First-principles data

We ran r2SCAN+rVV10 on Al-doped 180° (010) domain wall (Al on the Hf site) in the polar orthorhombic Pca2_1 phase of Hf0.5Zr0.5O2 (with the tetragonal pattern kept and the polar layers in register, cations ordered in planes that alternate along c, at +1% biaxial strain across the polar axis, charge -1, defect at (0, 0, 0) of the non-polar parent's cell, one defect per 53 Å² of wall) (remark: not checked against measurements; uncorrected for its images' field, which can attract the wall) and found that its unsigned energy difference of the defect between the two domains is 0.000 eV.